Computed values

When orthorhombic FrGdZnTe₃ [Cmcm] is calculated with r2SCAN+rVV10, the nearest neighbours (Zn–Te) is 2.64 Å, the nearest neighbours (Gd–Te) is 3.08 Å and the nearest neighbours (Fr–Te) is 3.88 Å.
When tetragonal Ti₅PtZn₂ [I4/mmm] is calculated with DFT (r2SCAN), the net magnetic moment is 0.00 μB per atom.